Q: What does HSE06 give for rhombohedral YInSSe [R3m, rhombohedral]?
A: The calculated band gap is 1.20 eV.

Task: estimate the PBEsol result for tetragonal Li2Na2SeTe [P4mm, tetragonal].
Answer: volume 23.4 Å^3/atom

Q: What does r²SCAN give for trigonal InB3P3Sb [P3m1, trigonal]?
A: The density is 4.611 g cm⁻³, the mean NN distance is 2.091 angstrom, the a-axis lattice constant is 3.529 angstrom, the lattice constant c is 12.09 angstrom and the average distance from the B site to its 4 nearest neighbors is 2.131 angstrom.

Q: What does rVV10 give for monoclinic In2Ga2SSe3 [Pm, monoclinic]?
A: The volume is 27.2 Å^3/atom.

Q: What does SOGGA give for monoclinic Au-Ag-Sn compound AuAg2Sn [C2/m, monoclinic]?
A: The volume is 17.9 Å^3/atom.

Q: What does HSE06 give for Zr2TiAu [P4/mmm]?
A: The calculated band gap is 0.00 eV.

Q: What does BLYP give for ScZn3 [P63/mmc]?
A: The average DOS within approximately ±0.2 eV of the Fermi level is 0.496 states/eV per atom.

Q: What does TASK give for rhombohedral Al4C3 [R-3m] (-2% biaxial strain in the (10-10) plane)?
A: The calculated band gap is 1.76 eV.
In the lab, unstrained Al4C3 (R-3m) shows a band gap of 3.0 eV (approximate value).

Task: estimate the AM05 result for ZnRhF6 [R-3].
Answer: average DOS within approximately ±0.2 eV of the Fermi level 0.831 states/eV per atom, spin polarization around the Fermi energy -92.92 % and maximum site-projected spin moment 0.651 μ_B

Q: What does HSE12s+SOC give for orthorhombic W3NbC4 (tungsten niobium carbide) [Amm2, orthorhombic]?
A: The calculated band gap is 0.00 eV.

Task: estimate the r²SCAN result for Li3TaO4 [C2/m] (remark: without LO-TO splitting).
Answer: highest optical phonon frequency at Γ 761 cm^-1

Task: estimate the HSE06 result for PdAuCuIn [P-1].
Answer: volume 16.2 Å^3/atom

Q: What does PET-OMat-S+D3(BJ) (machine-learned potential) give for orthorhombic CH3Cl [Cmc2_1, orthorhombic] (at 1.5 GPa) (remark: without LO-TO splitting)?
A: The highest optical phonon frequency at Γ is 3113 cm^-1.

Task: estimate the DD-PBE0 result for SiSe2 [Ibam] (on the lattice of SiS2).
Answer: calculated band gap 2.90 eV
When unstrained SiSe2 (phase not stated) is measured, the band gap is 2.4 eV.

Q: What does rMS-RPBEl give for rhombohedral Zr-Ir-Cd compound Zr2Ir3Cd2 [R-3m, rhombohedral] (-1.2% uniaxial strain along [1-100])?
A: The calculated band gap is 0.00 eV.

Q: What does PET-OMAD-S (machine-learned potential) give for orthorhombic Ta-Ir-Cu compound TaIrCu [Cmcm, orthorhombic]?
A: The volume is 14.9 Å^3/atom.

Task: estimate the HSE06 result for tetragonal Ti-Nb-Ga compound TiNb2Ga [P4/mmm, tetragonal] (remark: doubtful).
Answer: mean Fermi velocity ⟨vF⟩ 2.911 10⁵ m/s

Task: estimate the r²SCAN+D3(BJ)-ATM result for tetragonal Cd2SnSiAs4 [I-4, tetragonal].
Answer: calculated min. direct gap 0.596 eV

Task: estimate the HSE06 result for rhombohedral KLaIn2Br6 (potassium lanthanum indium bromide) [R3, rhombohedral].
Answer: volume 41.6 Å^3/atom

Task: estimate the HSE06 result for orthorhombic Pd-Ni-Ag-In compound PdNi2AgIn2 [Cmmm, orthorhombic].
Answer: E_f -0.10 eV per atom

Q: What does HSE06 give for Sr2Ga3Al4Si [P-4m2] (remark: doubtful: it includes the strain energy of another functional's geometry)?
A: The E_f is -0.33 eV per atom.

Task: estimate the HSE06 result for tetragonal Ag-Ir compound AgIr7 [P4/mmm, tetragonal].
Answer: lowest optical-branch frequency at the BZ center (negative for an imaginary mode) 52.96 cm^-1

Task: estimate the PBEsol result for monoclinic K2InCoO4 (potassium indium cobalt oxide) [Cm, monoclinic] (remark: doubtful).
Answer: conduction-band effective mass 7.65 m0

Q: What does r²SCAN+rVV10 give for Ta2GaC MAX phase [P63/mmc] (+1.2% biaxial strain in the (0001) plane)?
A: The calculated band gap is 0.00 eV.

Task: estimate the HSE06 result for Rb6OTe2 [P-3m1].
Answer: conduction-band effective mass 0.29 m0

Task: estimate the HSE06 result for cubic Mg-Y-Zn compound MgYZn2 [Fm-3m, cubic].
Answer: calculated band gap 0.00 eV

Q: What does HSE06+D3(BJ) give for trigonal Zr2SnS5Se [P3m1, trigonal] (at 2 GPa)?
A: The calculated min. direct gap is 1.823 eV.

Q: What does PBEsol give for rhombohedral LiInTe2 (lithium indium telluride) [R-3m, rhombohedral] (remark: without LO-TO splitting)?
A: The highest optical phonon frequency at Γ is 235 cm^-1.

Task: estimate the LDA result for tetragonal BSi2As [I-42d, tetragonal].
Answer: volume 15.8 Å^3/atom

Q: What does HSE06 give for CsCO3 [R-3c]?
A: The lowest optical-branch frequency at the BZ center (negative for an imaginary mode) is 20.15 cm^-1.

Task: estimate the PBEsol result for tetragonal Pb5S2Se3 [I4/mmm, tetragonal] (remark: doubtful: the gap is so narrow that the bands may be inverted).
Answer: hole effective mass mh* harmonically averaged over directions 0.102 m0

Q: What does r²SCAN give for Zr4N3 [I4/mmm]?
A: The phonon-limited basal-plane resistivity at 300 K is 48.36 uOhm cm, the 300 K lattice-scattering resistivity along c is 41.45 uOhm cm, the electron-phonon coupling constant λ is 0.781 and the electron MFP at 300 K is 3.801 nm.